Calculated properties

Crystal, System, Functional, Remark, Result
clean C54-TiSi2(001) surface, "tricarbonyl(2,3-dimethylbutadiene)ruthenium adsorbed, 1.57 nm² surface unit cell", transition-state theory on r²SCAN+rVV10, not checked against measurements; the slab has a lower form, "activation energy for molecular desorption from the Arrhenius equation at 250 °C 3.19 eV; log10 of the pre-exponential factor for molecular desorption in s⁻¹ at 250 °C 21.7; lg(k_des/s⁻¹), molecular desorption, T = 150 °C -16.3; lg(k_des/s⁻¹), molecular desorption, T = 250 °C -9.1; lg(k_des/s⁻¹), molecular desorption, T = 350 °C -4.1; lg(k_des/s⁻¹), molecular desorption, T = 450 °C -0.6"
low-density non-crystalline InGaZnO4 (mass density 4.75 g/cm³), "O atom (bonded to 1 Ga and 2 Zn; 3.71 Å from the defect) at interstitial H (charge +1; as a hydroxyl; nearest metals Ga at 2.4 Å, Zn at 2.5 Å, Zn at 2.7 Å, Zn at 2.7 Å and Zn at 3.2 Å)", r²SCAN, "not checked against measurements; a learned potential made the glass; without the cell's charged background, about 0.2 eV higher per unit of positive charge; with the core hole its sign may differ", "O 1s XPS binding energy shift (initial-state approximation) referenced to the mean of all O sites in the defect-free film -0.21 eV; O 1s BE shift (initial state only, same atom, defective minus pristine) 0.14 eV"